DFT results

Q: What does DFT-r2SCAN give for the (10-10) surface of Ra2SrPo3 (P-3m1) (8.7 Å film)?
A: The surface energy is 0.6 J/m2.

Q: What does DFT (LDA) give for the (010) face of orthorhombic scandium(III) sulfide (Sc2S3) (Fddd) (film thickness 7.7 Å) (remark: doubtful: it includes the strain energy of another functional's geometry)?
A: The surface energy is 0.7 J/m2.

Task: estimate the DFT-r2SCAN result for monoclinic Ni8Ga2Sb(001) (C2/m) (film thickness 10.9 Å).
Answer: surface energy 2.1 J/m2

Q: What does r2SCAN+rVV10 give for tetragonal Ti2Co2Cu(100) (P4/mbm) (film thickness 6.7 Å)?
A: The surface energy is 2.7 J/m2.

Task: estimate the DFT-HSE06 result for tetragonal InAl4N5(100) (I-4) (film thickness 10.6 Å).
Answer: surface energy 3.6 J/m2

Q: What does r2SCAN+rVV10 give for rhombohedral InAlPSb(11-20) (R3m) (film thickness 10.5 Å)?
A: The surface energy is 0.4 J/m2.

Task: estimate the HISS result for tetragonal Nb2Ru3In(110) (P4/mmm) (film thickness 4.5 Å) (remark: doubtful: it includes the strain energy of another functional's geometry).
Answer: surface energy 2.1 J/m2

Task: estimate the DFT-r2SCAN result for the (100) surface of MoRu2Ni (Imm2) (6.8 Å film).
Answer: surface energy 2.9 J/m2

Task: estimate the mBEEF result for tetragonal ZrV2Ru3(110) (P4/mmm) (film thickness 6.3 Å) (remark: doubtful: it includes the strain energy of another functional's geometry).
Answer: surface energy 2.5 J/m2

Task: estimate the vdW-DF2 result for orthorhombic PbCdSnTe3(100) (Imm2) (film thickness 4.4 Å) (remark: doubtful: it includes the strain energy of another functional's geometry).
Answer: surface energy 0.2 J/m2

Task: estimate the DFT (LDA) result for the (100) surface of Sc2NiIn2Sn4 (Cmmm) (8.5 Å film) (remark: doubtful: it includes the strain energy of another functional's geometry).
Answer: surface energy 1.1 J/m2

Task: estimate the DFT-r2SCAN result for monoclinic Ca2Cu2Sn(010) (C2/c) (film thickness 11.2 Å).
Answer: surface energy 0.9 J/m2

Q: What does DFT-PBEsol give for the (001) surface of TiO2 (Pnma) (18.1 Å film)?
A: The surface energy is 0.8 J/m2.
In experiments on TiO2 (rutile, P42/mnm), the mean surface energy is 2.2 J/m² (calorimetry).

Q: What does DFT-r2SCAN give for orthorhombic CaScHf2N4(110) (Imma) (film thickness 11.4 Å)?
A: The surface energy is 1.3 J/m2.

Q: What does DFT-r2SCAN give for tetragonal RhNi(100) (I4_1/amd) (film thickness 9.0 Å) (remark: doubtful: it includes the strain energy of another functional's geometry)?
A: The surface energy is 2.6 J/m2.

Task: estimate the DFT-r2SCAN result for rhombohedral Y3C2(11-20) (R-3m) (film thickness 7.2 Å).
Answer: surface energy 1.5 J/m2

Q: What does DFT (LDA) give for rhombohedral MgHf2C(11-20) (R-3m) (film thickness 9.8 Å) (remark: doubtful: it includes the strain energy of another functional's geometry)?
A: The surface energy is 2.3 J/m2.

Task: estimate the HSE12s result for tetragonal Sr2Pd4As3(100) (I-4m2) (film thickness 8.5 Å) (remark: doubtful: it includes the strain energy of another functional's geometry).
Answer: surface energy 1.0 J/m2

Q: What does DFT-HSE06 give for orthorhombic perovskite sodium iron trifluoride(001) (film thickness 8.1 Å)?
A: The surface energy is 0.5 J/m2.

Q: What does EAM (force field) give for orthorhombic Ti3TaW4(100) (Cmm2) (film thickness 7.9 Å)?
A: The surface energy is 2.3 J/m2.

Q: What does mBEEF give for tetragonal Sc4Zr5(110) (I4/mmm) (film thickness 20.2 Å) (remark: doubtful: it includes the strain energy of another functional's geometry)?
A: The surface energy is 1.1 J/m2.

Q: What does MACE-MPA-0 (machine-learned potential) give for the (010) surface of WMoIrAg (Pmm2) (6.7 Å film)?
A: The surface energy is 1.9 J/m2.

Task: estimate the DFT-PBEsol result for tetragonal MgY2Cu2(100) (P4/mbm) (film thickness 11.4 Å).
Answer: surface energy 1.3 J/m2

Q: What does DFT-r2SCAN give for the (100) face of tetragonal uranium oxysulfide (UOS) (P4/nmm) (film thickness 7.5 Å) (remark: doubtful: it includes the strain energy of another functional's geometry)?
A: The surface energy is 0.9 J/m2.

Task: estimate the r2SCAN+SOC result for the (100) surface of AgAl (P4/mmm) (12.8 Å film) (remark: doubtful: it includes the strain energy of another functional's geometry).
Answer: surface energy 1.0 J/m2

Q: What does DFT-r2SCAN give for orthorhombic lead chloride(001) (film thickness 10.0 Å)?
A: The surface energy is 0.3 J/m2.

Q: What does DFT-HSE06 give for CrB-type manganese monoboride(100) (film thickness 8.7 Å) (remark: doubtful: it includes the strain energy of another functional's geometry)?
A: The surface energy is 2.6 J/m2.

Task: estimate the DFT-PBEsol result for monoclinic Mg2IrZn2(001) (C2/c) (film thickness 9.9 Å).
Answer: surface energy 1.3 J/m2

Task: estimate the EAM (force field) result for tetragonal CuAl6(101) (I4/mmm) (film thickness 8.4 Å).
Answer: surface energy 1.2 J/m2

Task: estimate the PET-OMAD-S (machine-learned potential) result for monoclinic Cd3Zn3S4Se2(100) (C2) (film thickness 12.1 Å).
Answer: surface energy 0.4 J/m2

Task: estimate the DFT-PBEsol result for the (001) face of tetragonal dicobalt germanide (Co2Ge) (P4/nmm) (film thickness 11.7 Å).
Answer: surface energy 1.3 J/m2

Task: estimate the DFT-PBEsol result for tetragonal Ca2RhN2(001) (I4/mmm) (film thickness 12.2 Å).
Answer: surface energy 0.9 J/m2